DFT results

Task: estimate the r2SCAN result for ZrWC2 (Pmm2) (-1% uniaxial strain along [001]).
Answer: maximum first-shell Zr–neighbour separation r<sub>max</sub> 2.435 Å and average Poisson strain 0.219 %

Task: estimate the r2SCAN result for HfZr3O8 (Amm2) (-3% biaxial strain in the (001) plane).
Answer: maximum first-shell Zr–neighbour separation r<sub>max</sub> 2.047 Å and lattice strain Δd/d<sub>0</sub> of the (001) planes 1.546 %